DFT results

r²SCAN run on tetragonal Pd12Cu3Ga (P4/mmm) finished: Pd 4d PDOS per atom integrated over occupied states = 9.3, mean energy of the filled palladium 4d states measured from the Fermi level = -2.69 eV, Cu 3d PDOS per atom integrated over occupied states = 9.8, mean energy of the filled copper 3d states measured from the Fermi level = -2.11 eV, Ga 4s PDOS per atom integrated over occupied states = 1.2, mean energy of the filled gallium 4s states measured from the Fermi level = -6.90 eV
r²SCAN run on triclinic TlInAs2O7 (P-1) finished: In 5p PDOS per atom integrated over occupied states = 0.7, barycentre of the filled part of the In 5p band referenced to the valence band edge E_v = -4.03 eV, As 4s PDOS per atom integrated over occupied states = 0.6, barycentre of the filled part of the As 4s band referenced to the valence band edge E_v = -8.67 eV, As 4p PDOS per atom integrated over occupied states = 1.2, barycentre of the filled part of the As 4p band referenced to the valence band edge E_v = -4.79 eV
r²SCAN run on tetragonal LaOs4B4 (P42/n) finished: La 5d PDOS per atom integrated over occupied states = 2.1, mean energy of the filled lanthanum 5d states measured from the Fermi level = -3.05 eV, La 4f PDOS per atom integrated over occupied states = 0.2, mean energy of the filled lanthanum 4f states measured from the Fermi level = -1.85 eV, Os 5d PDOS per atom integrated over occupied states = 6.8, mean energy of the filled osmium 5d states measured from the Fermi level = -3.42 eV
r²SCAN run on rhombohedral Mg4Rh2PdAg (R-3m) finished: Rh 4d PDOS per atom integrated over occupied states = 9.0, mean energy of the filled rhodium 4d states measured from the Fermi level = -2.07 eV, Pd 4d PDOS per atom integrated over occupied states = 9.6, mean energy of the filled palladium 4d states measured from the Fermi level = -3.39 eV, Ag 4d PDOS per atom integrated over occupied states = 9.9, mean energy of the filled silver 4d states measured from the Fermi level = -5.69 eV
r²SCAN run on orthorhombic LaAg2Zn5 (Immm) finished: La 5d PDOS per atom integrated over occupied states = 2.7, mean energy of the filled lanthanum 5d states measured from the Fermi level = -1.92 eV, La 4f PDOS per atom integrated over occupied states = 0.2, mean energy of the filled lanthanum 4f states measured from the Fermi level = -1.50 eV, Ag 4d PDOS per atom integrated over occupied states = 9.8, mean energy of the filled silver 4d states measured from the Fermi level = -5.28 eV
r²SCAN run on monoclinic Sc4GaTe2Se (P2/m) finished: Sc 3d PDOS per atom integrated over occupied states = 1.8, mean energy of the filled scandium 3d states measured from the Fermi level = -2.50 eV, Ga 4s PDOS per atom integrated over occupied states = 1.3, mean energy of the filled gallium 4s states measured from the Fermi level = -6.32 eV, Ga 4p PDOS per atom integrated over occupied states = 2.8, mean energy of the filled gallium 4p states measured from the Fermi level = -1.51 eV
r²SCAN run on tetragonal SrMgAgSn2 (I-4m2) finished: Ag 4d PDOS per atom integrated over occupied states = 9.8, mean energy of the filled silver 4d states measured from the Fermi level = -5.04 eV, Sn 5s PDOS per atom integrated over occupied states = 1.6, mean energy of the filled tin 5s states measured from the Fermi level = -7.63 eV, Sn 5p PDOS per atom integrated over occupied states = 3.7, mean energy of the filled tin 5p states measured from the Fermi level = -2.36 eV
r²SCAN+rVV10 run on monoclinic Th4OsRhTe2 (P2/m) finished: Rh 4d PDOS per atom integrated over occupied states = 8.2, mean energy of the filled rhodium 4d states measured from the Fermi level = -3.25 eV, Te 5s PDOS per atom integrated over occupied states = 1.6, mean energy of the filled tellurium 5s states measured from the Fermi level = -11.86 eV, Te 5p PDOS per atom integrated over occupied states = 4.4, mean energy of the filled tellurium 5p states measured from the Fermi level = -3.56 eV
r²SCAN run on tetragonal Zr5BiAs2 (I4/mcm) finished: As 4s PDOS per atom integrated over occupied states = 1.5, mean energy of the filled arsenic 4s states measured from the Fermi level = -11.84 eV, As 4p PDOS per atom integrated over occupied states = 3.6, mean energy of the filled arsenic 4p states measured from the Fermi level = -4.04 eV
r²SCAN run on tetragonal NdAg2Si2 (I4/mmm) finished: Nd 5d PDOS per atom integrated over occupied states = 2.3, mean energy of the filled neodymium 5d states measured from the Fermi level = -2.66 eV, Ag 4d PDOS per atom integrated over occupied states = 9.7, mean energy of the filled silver 4d states measured from the Fermi level = -5.67 eV, Si 3p PDOS per atom integrated over occupied states = 3.2, mean energy of the filled silicon 3p states measured from the Fermi level = -3.40 eV
r²SCAN run on Ba2CaIn3Sn4 (P-4m2) finished: Sn 5s PDOS per atom integrated over occupied states = 1.5, mean energy of the filled tin 5s states measured from the Fermi level = -7.09 eV, Sn 5p PDOS per atom integrated over occupied states = 3.0, mean energy of the filled tin 5p states measured from the Fermi level = -2.42 eV
r²SCAN run on orthorhombic SrAgZn2 (Pmn21) finished: Ag 4d PDOS per atom integrated over occupied states = 9.9, mean energy of the filled silver 4d states measured from the Fermi level = -5.18 eV, Zn 3d PDOS per atom integrated over occupied states = 10, mean energy of the filled zinc 3d states measured from the Fermi level = -7.45 eV
r²SCAN run on orthorhombic RbHfTiN3 (Cmcm) finished: N 2p PDOS per atom integrated over occupied states = 4.2, barycentre of the filled part of the N 2p band referenced to the valence band edge E_v = -2.25 eV
r²SCAN run on tetragonal Ti2VMn5B2 (P4/mbm) finished: Ti 3d PDOS per atom integrated over occupied states = 2.9, mean energy of the filled titanium 3d states measured from the Fermi level = -1.99 eV, V 3d PDOS per atom integrated over occupied states = 4.0, mean energy of the filled vanadium 3d states measured from the Fermi level = -2.11 eV, Mn 3d PDOS per atom integrated over occupied states = 5.8, mean energy of the filled manganese 3d states measured from the Fermi level = -2.39 eV
r²SCAN run on orthorhombic LaRh3GaB (Cmcm) finished: La 5d PDOS per atom integrated over occupied states = 1.9, mean energy of the filled lanthanum 5d states measured from the Fermi level = -2.41 eV, La 4f PDOS per atom integrated over occupied states = 0.2, mean energy of the filled lanthanum 4f states measured from the Fermi level = -1.49 eV, Rh 4d PDOS per atom integrated over occupied states = 8.3, mean energy of the filled rhodium 4d states measured from the Fermi level = -2.52 eV
r²SCAN+U run on tetragonal Ba2MnF6 (I4/mmm) finished: Ba 5p PDOS per atom integrated over occupied states = 5.9, barycentre of the filled part of the Ba 5p band referenced to the valence band edge E_v = -11.69 eV, Mn 3d PDOS per atom integrated over occupied states = 5.2, barycentre of the filled part of the Mn 3d band referenced to the valence band edge E_v = -1.96 eV, F 2p PDOS per atom integrated over occupied states = 5.8, barycentre of the filled part of the F 2p band referenced to the valence band edge E_v = -4.26 eV
r²SCAN run on cubic LaMgAgGa (F-43m) finished: Ga 4s PDOS per atom integrated over occupied states = 1.3, mean energy of the filled gallium 4s states measured from the Fermi level = -6.04 eV, Ga 4p PDOS per atom integrated over occupied states = 2.5, mean energy of the filled gallium 4p states measured from the Fermi level = -1.83 eV
r²SCAN run on orthorhombic CdAmTiSbO7 (Imma) finished: O 2p PDOS per atom integrated over occupied states = 5.0, barycentre of the filled part of the O 2p band referenced to the valence band edge E_v = -4.57 eV
r²SCAN+rVV10 run on orthorhombic K2PtSe2 (Immm) finished: K 3p PDOS per atom integrated over occupied states = 6.0, barycentre of the filled part of the K 3p band referenced to the valence band edge E_v = -14.10 eV, Pt 5d PDOS per atom integrated over occupied states = 8.8, barycentre of the filled part of the Pt 5d band referenced to the valence band edge E_v = -2.53 eV, Se 4p PDOS per atom integrated over occupied states = 4.8, barycentre of the filled part of the Se 4p band referenced to the valence band edge E_v = -2.66 eV
r²SCAN+rVV10 run on triclinic C17H16Cl2N2 (P-1) finished: C 2p PDOS per atom integrated over occupied states = 2.8, barycentre of the filled part of the C 2p band referenced to the valence band edge E_v = -4.73 eV, H 1s PDOS per atom integrated over occupied states = 0.7, barycentre of the filled part of the H 1s band referenced to the valence band edge E_v = -5.34 eV, N 2p PDOS per atom integrated over occupied states = 3.5, barycentre of the filled part of the N 2p band referenced to the valence band edge E_v = -2.81 eV
r²SCAN run on orthorhombic Sr2LaTaN4 (Pmn21) finished: La 5d PDOS per atom integrated over occupied states = 1.7, barycentre of the filled part of the La 5d band referenced to the valence band edge E_v = -2.00 eV, La 4f PDOS per atom integrated over occupied states = 0.2, barycentre of the filled part of the La 4f band referenced to the valence band edge E_v = -1.38 eV, Ta 5d PDOS per atom integrated over occupied states = 3.1, barycentre of the filled part of the Ta 5d band referenced to the valence band edge E_v = -2.49 eV
r²SCAN+rVV10 run on rhombohedral Y8Si3PTe4 (R-3m) finished: Y 4d PDOS per atom integrated over occupied states = 2.0, Si 3p PDOS per atom integrated over occupied states = 3.3, mean energy of the filled silicon 3p states measured from the Fermi level = -1.65 eV, P 3p PDOS per atom integrated over occupied states = 4.0, mean energy of the filled phosphorus 3p states measured from the Fermi level = -3.00 eV, Te 5s PDOS per atom integrated over occupied states = 1.6
r²SCAN+rVV10 run on monoclinic Tl2UO2Cl4 (C2/m) finished: U 5f PDOS per atom integrated over occupied states = 2.7, barycentre of the filled part of the U 5f band referenced to the valence band edge E_v = -1.99 eV, O 2p PDOS per atom integrated over occupied states = 4.3, barycentre of the filled part of the O 2p band referenced to the valence band edge E_v = -2.86 eV, Cl 3p PDOS per atom integrated over occupied states = 5.3, barycentre of the filled part of the Cl 3p band referenced to the valence band edge E_v = -1.56 eV
r²SCAN+U run on orthorhombic ZnMn2F6 (Pnnm) finished: Zn 3d PDOS per atom integrated over occupied states = 10, barycentre of the filled part of the Zn 3d band referenced to the valence band edge E_v = -4.39 eV, Mn 3d PDOS per atom integrated over occupied states = 5.1, barycentre of the filled part of the Mn 3d band referenced to the valence band edge E_v = -1.55 eV, F 2p PDOS per atom integrated over occupied states = 5.8, barycentre of the filled part of the F 2p band referenced to the valence band edge E_v = -4.26 eV